Crystal & Space group & Functional & Remark & Calculated band gap [eV] \\
\hline
Mo$_{2}$TaTi$_{2}$ & R$\bar{3}$m & DFT (r2SCAN) & - & 0.0 \\
I$_{6}$PaV & P$\bar{3}$1m & hybrid DFT (HSE06) & - & 2.4 \\
La$_{3}$S$_{6}$Y & R$\bar{3}$ & hybrid DFT (HSE06) & - & 3.7 \\
N$_{6}$WZr$_{3}$ & Cmc2$_{1}$ & GW (G₀W₀@r²SCAN) & - & 2.6 \\
NbTe$_{6}$V$_{2}$ & C2/m & hybrid DFT (HSE06) & - & 0.0 \\
C$_{7}$H$_{3}$NF$_{2}$ & P$\bar{1}$ & hybrid DFT (HSE06) & - & 4.5 \\
In$_{3}$Tm$_{5}$ & P6$_{3}$/mcm & DFT (r2SCAN) & 4f levels left out & 0.0 \\
PtRuSc$_{2}$ & Fm$\bar{3}$m & DFT (r2SCAN) & - & 0.0 \\
Rb2NaTaSe4 & Fddd & r²SCAN+rVV10 & - & 2.3 \\
CsP2IO8 & C2/m & hybrid DFT (HSE06) & - & 3.7 \\
Mg$_{2}$Pd$_{9}$Sn & I4mm & DFT (r2SCAN) & - & 0.0 \\
CsP$_{2}$S$_{3}$ScSe$_{4}$ & C2 & hybrid DFT (HSE06) & - & 2.5 \\